Computed values

Calculations on NiCu3As2 (No. 99) with r²SCAN yield an E_form of 0.00 eV per atom.
With VASP (PBEsol), we obtain for the 4H polytype of SiC containing 10^18.8 Al dopant atoms/cm³ after growth at 1950 °C in a 10^−1 bar hydrogen ambient with anion share 1 (remark: hydrogen from H2 or its compound with the anion, whichever gives it the lower chemical potential; in holes, at the solubility limit) a common logarithm of the doping limit per cubic centimetre of 20.48.
With HSE06, with the vacuum from r2SCAN+rVV10, we obtain for a (0001)-oriented surface of RbNa2Ag3Sb2 (No. 166) an ionization potential from the HSE06 hybrid functional of 2.88 eV and an EA (HSE06) of 1.89 eV.
Calculations on Ba2IrGa (P21/m) with r²SCAN yield a mean atomic volume of 33.1 A^3/atom.
With r²SCAN, we obtain for YO (Fm-3m) an E_form of -2.99 eV per atom.
Calculations on 1:1:1 Cl/H/NH2-terminated 3C-SiC(111) (Si face, +3% strain) with our DFT code (LDA) yield an energy of grafting of -0.449 eV per site, an ionization energy of 5.54 eV and an electron affinity (E_vac − E_C) of 4.41 eV.
With r2SCAN+rVV10, we obtain for ThRu3Si2 (No. 191) a ρ of 10.08 g/cm³, a signed distance to the hull of all other phases (positive above) of 58 meV atom⁻¹, a cohesive energy E_c of 6.78 eV per atom and a density of states at the Fermi energy of 0.52 per eV per atom.
With r2SCAN+rVV10, we obtain for CaCdClF3 (No. 129) an E_form of -3.10 eV per atom.
Calculations on a (01-12)-oriented surface of KNi12B6 (No. 166) (spin-restricted) with r²SCAN yield a workfunction of 4.43 eV.
With r²SCAN, we obtain for DyCo2RuB2 (No. 65) a ρ of 9.67 g/cm³, a signed distance to the hull of all other phases (positive above) of 22 meV atom⁻¹ and a density of states at the Fermi energy of 0.50 per eV per atom.
Calculations on NdNiGa2 (Cmmm) with r²SCAN yield a ρ of 7.54 g/cm³, a signed distance to the hull of all other phases (positive above) of -21 meV atom⁻¹ and a density of states at the Fermi energy of 0.55 per eV per atom.
With r2SCAN+rVV10, we obtain for a (0001)-oriented surface of Rh3TlB2 (No. 187) a surface energy γ of 1.49 J/m^2.